DFT results

## tetragonal C4MoTa4 (space group I4/m, #87), (1 0 0) slab, 10.4 Å film
PET-OMAD-S (machine-learned potential) results
surface energy: 2.76 J/m²

## cubic InPtV6 (space group Pm-3, #200), gold substituting for platinum, 1 in 4
DFT-HSE06 results
substitution energy: 1.84 eV

## tetragonal ScSnTe (space group P4/nmm, #129)
r2SCAN+SOC results
formation energy: -0.87 eV per atom

## In2BiO5 (space group C2/c)
HSEsol+SOC results
remark: doubtful: the cells may differ in a second way, such as a distortion that only some of them made, so their differences needn't come from the stated change
theoretical band gap: 0.00 eV

## monoclinic S4Se2Sn2Ta (space group C2/m, #12), neutral selenium self-interstitial, 27-atom cell, from the pure elements
r2SCAN+SOC results
remark: doubtful: it includes the strain energy of another functional's geometry
formation energy: 1.68 eV

## Ba3Cu2Si4 (space group C2/m), (110) surface, 7.7 Å film
DFT (LDA) results
density of states within about 0.2 eV of the Fermi level: 0.676 states/eV per atom

## trigonal As3Y5 (space group P-31m, #162), lead substituting for arsenic, 1 in 18
r2SCAN+SOC results
density of states within about 0.4 eV of the Fermi level: 0.669 states/eV per atom

## hexagonal C2MgSSc4 (space group P-6m2, #187), (11-20) slab, 5.0 Å film
DFT-PBEsol results
work function: 3.14 eV

## orthorhombic bismuth trifluoride, (1 0 0) slab, 6.5 Å film
vdW-DF3-opt1 results
electron affinity: 3.21 eV

## trigonal Ca2InPd4Sn (space group P-3m1, #164), (10-10) slab, 3.9 Å film
AM05 results
remark: doubtful
density of states within about 0.2 eV of the Fermi level: 0.669 states/eV per atom

## tetragonal CoFe8 (space group I4/mmm, #139), neutral missing iron atom (next to 8 Fe), 27-atom cell, Fe-rich
DFT-PBEsol results
formation energy: 2.36 eV

## trigonal N3Y2Zr (space group P-3m1, #164)
DFT-HSE06 results
remark: doubtful: it includes the strain energy of another functional's geometry
formation energy: -1.85 eV per atom